First-principles data

zinc-blende HgTe, (110) slab, 7.0 Å film by PBEsol → mean distance to the nearest neighbour 2.772 Å, distance between the film's outermost nuclei 4.969 Å, shortest distance between two atoms 2.762 Å
Ga2Al3P3As2 (space group Imm2), neutral phosphorus self-interstitial (P_i), 30-atom cell by PBE → largest shift of a host atom 1.080 Å